Calculated properties

zinc-blende GaP [F-43m], Ti on Ga's site, charge 0, spin 1/2, about D2 symmetry, nucleus: P with 3 Ga at 2.35 to 2.37 Å and 1 Ti at 2.42 Å, 2.42 Å from the atom with the most spin, mean of 4 alike | r2SCAN on HSE06 geometries (remark: the isotropic part lacks core polarization) | isotropic ³¹P hyperfine coupling constant: -53.8 MHz | ³¹P anisotropic hyperfine coupling constant b (A∥ = a + 2b): -3.47 MHz